Co1 In1 Sc2 (P4/mmm) / PBEsol (remark: doubtful) / magnetization M: 0.16 μB per atom
N2 Ni1 O1 Sr3 (P4/mmm) / EV93 / magnetization M: 0.00 μB per atom
Sc3FeN (Pm-3m) / PBEsol / magnetization M: 0.14 μB per atom
O6 Ti1 Y3 (R3) / PBEsol / magnetization M: 0.10 μB per atom